{"formula": "MoIr8", "case": "(100)-oriented film, approximately 8 Å thick, {110} in cubic notation", "xc": "PBEsol", "computed band gap [eV]": 0.00}
{"formula": "monoclinic Cr8Ni", "sg": "#12", "xc": "BEEF-vdW", "computed band gap [eV]": 0.00}
{"formula": "monoclinic Mg2Nb2O7(010) surface", "sg": "#12", "case": "thickness t = 8.7 Å", "xc": "PBEsol", "computed band gap [eV]": 3.73}
{"formula": "YScPd2", "case": "(110)-oriented film, ≈7-Å-thick layer", "xc": "HSE06", "computed band gap [eV]": 0.00}